Computed values

At the r2SCAN ΔSCF on r2SCAN+rVV10 geometries level, a surface O atom (bonded to 2 Zr, and to Zr of the adsorbate; 0.1 Å above the adsorbate-free surface's top heavy atom) beside intact adsorbed Zr(NEtMe)4 on clean (-111)-oriented monoclinic ZrO2 surface (adsorption density 0.75 nm⁻²) (remark: its lab check passed, but had no case like this) shows an O 1s binding energy (referenced to the vacuum level of the adsorbate-free surface, calibrated to one measured line) of 534.56 eV, a ΔBE(O 1s) vs. the substrate peak of -0.59 eV, an initial-state contribution to the O 1s core-level shift relative to the substrate peak of -0.58 eV and an O 1s final-state shift vs. the substrate line of -0.01 eV.

At the HSE06 ΔSCF on r2SCAN+rVV10 geometries level, a surface O atom (bonded to 3 Hf, and to Zr of the adsorbate; 1.5 Å below the adsorbate-free surface's top heavy atom) beside the adsorbed product of the step O-H* + O-Zr(NMe2)3* → (O)2Zr(NMe2)2* + HNMe2 (earlier: Zr(NMe2)4 binds at O-H and loses NMe2 as HNMe2) on hydroxylated monoclinic HfO2(-111), with 2.3 terminal OH and 2.3 bridging OH per nm² (coverage 0.76 per nm²) (remark: its lab check passed, but had no case like this; the product may have lower forms) shows an O 1s binding energy (referenced to the vacuum level of the adsorbate-free surface, calibrated to one measured line) of 535.29 eV and a ΔBE(O 1s) vs. the substrate peak of 0.09 eV.

At the r2SCAN ΔSCF on r2SCAN+rVV10 geometries level, a surface O atom (bonded to Ge, and to Zr of the adsorbate; level with the adsorbate-free surface's top heavy atom) beside the adsorbed product of the step O-H* + ZrCp(NMe2)3 → O-Zr(C5H5)(NMe2)2* + HNMe2 on Ge(100)(2×1) with 0.5 ML OH and 0.5 ML H paired on each dimer, with OH confined to one side of the row (adsorption density 0.78 nm⁻²) (remark: its lab check passed, but had no case like this; the product may have lower forms) shows an O 1s binding energy (referenced to the vacuum level of the adsorbate-free surface, calibrated to one measured line) of 534.65 eV.

At the HSE06 ΔSCF on r2SCAN+rVV10 geometries level, a surface O atom (bonded to 3 Al; 2.4 Å below the adsorbate-free surface's top heavy atom) beside reacted HCl (split into Cl (with no bond to the surface) and H (on O)) on hydroxylated α-Al2O3(0001) (5.1 terminal OH/nm², 5.1 bridging OH/nm²) (adsorption density 0.73 nm⁻²) (remark: its lab check passed, but had no case like this; other products may be lower) shows an O 1s binding energy (referenced to the vacuum level of the adsorbate-free surface, calibrated to one measured line) of 536.15 eV and a ΔBE(O 1s) vs. the substrate peak of -0.34 eV.

At the RPBE ΔSCF on r2SCAN+rVV10 geometries level, an O atom (bonded to C and Ti) of intact adsorbed Ti(OMe)4 on clean NiSi(010) surface (indexed in Pnma with b as the shortest axis) (adsorption density 0.89 nm⁻²) (remark: its lab check passed, but had no case like this; the thin slab distorts; the surface is metastable, as it has a lower form; partly dissociated, with a bond stretched by over 18%) shows a binding energy of the O 1s photoemission line (zero at the Fermi level, calibrated using one measured line) of 531.84 eV.

According to r2SCAN ΔSCF on r2SCAN+rVV10 geometries, a surface O atom (bonded to 2 Ti, and to Hf of the adsorbate; 1.4 Å below the adsorbate-free surface's top heavy atom) beside intact adsorbed Hf(OMe)4 on hydroxylated anatase TiO2(001), with 4.7 terminal OH per nm² (coverage 0.78 per nm²) (remark: its lab check passed, but had no case like this; the real surface's full reconstruction is left out) has an O 1s binding energy (referenced to the vacuum level of the adsorbate-free surface, calibrated to one measured line) of 535.49 eV, a ΔBE(O 1s) vs. the substrate peak of -0.16 eV, an initial-state contribution to the O 1s core-level shift relative to the substrate peak of -0.40 eV and an O 1s final-state shift vs. the substrate line of 0.24 eV.

According to PBEsol ΔSCF on r2SCAN+rVV10 geometries, a surface O atom (bonded to Zn, and to Si of the adsorbate; accepting an H bond from O; 0.6 Å above the adsorbate-free surface's top heavy atom) beside reacted SiH2Cl2 (split into ClH2Si (on O) and Cl (on Zn)) on hydroxylated wurtzite ZnO(0001), with 5.6 bridging OH per nm² (coverage 0.92 per nm²) (remark: its lab check passed, but had no case like this; the slab has an unscreened polarization field; the slab's own field lowers the top's lines by roughly 0.2 eV against the substrate's; other products may be lower) has an O 1s binding energy (referenced to the vacuum level of the adsorbate-free surface, calibrated to one measured line) of 534.07 eV and a ΔBE(O 1s) vs. the substrate peak of 0.54 eV.

At the r2SCAN ΔSCF on r2SCAN+rVV10 geometries level, an O atom (bonded to C, and to Ga of the surface) of intact adsorbed HCOOH on bare (110) face of GaAs (adsorption density 0.74 nm⁻²) (remark: its lab check passed, but had no case like this; less sure, as electrons probably drifted into a level that the hole pulls down) shows an O 1s binding energy (referenced to the vacuum level of the adsorbate-free surface, calibrated to one measured line) of 537.91 eV.